Simulation summary

r2SCAN+rVV10 predicts that BCl3 adsorbed on bare Au(111) (coverage 0.86 per nm², intact) (remark: the real surface's reconstruction is left out) has a deformation energy of the surface of 0.00 eV, a deformation energy of the adsorbate of 0.00 eV, an interaction energy of the deformed adsorbate and surface of -0.52 eV, a nonlocal dispersion term of the adsorption energy of -0.37 eV, a zero-point energy change on adsorption of 0.01 eV and a highest harmonic wavenumber of the adsorbate of 932 cm-1.